monoclinic Ca2SO6H2 (C2/c, No. 15) by DFT-r2SCAN -> energy above hull 10 meV/atom, cohesive energy 4.83 eV/atom, density 2.53 g/cm³
rhombohedral Y2CBi (R-3m, No. 166) by DFT-r2SCAN -> band centre from the Fermi level (filled shells, Bi 6p) -2.65 eV
trigonal Mn2CsGeCl8 (P-3, No. 147) by r2SCAN+U+rVV10 -> computed least direct gap 1.15 eV
G-cerium pyrosilicate by r2SCAN+U shifted to the HSE06 gap -> onset of direct absorption at 1 per μm 4.72 eV, computed onset above band gap 0.36 eV, onset of direct absorption at 10 per μm 8.07 eV, direct absorption at 589 nm 0.00 per μm, efficiency of an ideal solar cell 0.5 μm thick by direct absorption 0.0 %
triclinic Cr3Ti4P6O24 (P-1, No. 2) by DFT-HSE06 -> sizes of the largest moments within atomic spheres (Cr) 3.19 μB, sizes of the largest moments within atomic spheres (Ti) 0.69 μB
C12H15ClN4O3 (P-1) by r2SCAN + spin-orbit coupling -> r2SCAN gap with the coupling 1.99 eV
triclinic C20H20AsF6O4S8 (P-1, No. 2) by r2SCAN+rVV10 -> unscreened plasma energy of free electrons 0.78 eV, least unscreened plasma energy over polarisations 0.01 eV, lowest plasmon 0.76 eV, interband onset 7.98 eV, width of clear window above plasmon 7.22 eV, sunlight absorbed by an opaque piece 87 %
cubic titanium molybdenum nitride (TiMo3N4) (Pm-3m, No. 221) by DFT-r2SCAN -> formation energy -0.58 eV/atom
orthorhombic magnesium rhodium boride (Mg2RhB6) (Pbam, No. 55) by DFT-r2SCAN -> colour CIELAB (L*) 72, colour CIELAB (a*) 1, colour CIELAB (b*) 2, colour CIELAB (C*) 2
triclinic Rb2Se3O7 (P-1, No. 2) by DFT-r2SCAN -> r2SCAN gap without the coupling 4.19 eV
triclinic magnesium niobium vanadium oxide (MgNb4VO12) (P1, No. 1) by r2SCAN+U -> electron density of states mass 6.7 m_e, effective density of conduction states at 300 K 4.3e+20 per cm³, distance to the next conduction band of its spin 0.01 eV, hole mass 20 m_e, hole density of states mass 11 m_e, effective density of valence states at 300 K 9.6e+20 per cm³
Na2CuP2O7 (P21/c) by r2SCAN+U -> energy above hull 0.0 meV/atom, density 3.13 g/cm³
monoclinic thulium nickel indium germanide (Tm4Ni2InGe4) (C2/m, No. 12) by DFT-r2SCAN -> plasma frequency 2.53 eV, rms Fermi velocity 4.14 ×10⁵ m/s, resistivity times mean free path 33.7 ×10⁻¹⁶ Ω m², lowest plasma frequency 2.12 eV, highest plasma frequency 2.92 eV, resistivity times mean free path along best axis 26.4 ×10⁻¹⁶ Ω m²
monoclinic bismuth scandium sulfide (BiSc3S6) (P21/m, No. 11) by DFT-r2SCAN -> mean electron effective mass 1.20 m_e
tetragonal magnesium silver germanide (Mg3Ag4Ge) (I4/mmm, No. 139) by DFT-r2SCAN -> mean Bader charge (Mg) 1.57 e, mean Bader charge (Ag) -1.05 e, mean Bader charge (Ge) -0.50 e
AuAsSe (Cm) by r2SCAN+rVV10 -> mean Bader basin volume (Au) 22.6 Å³, mean Bader basin volume (As) 20.9 Å³, mean Bader basin volume (Se) 23.8 Å³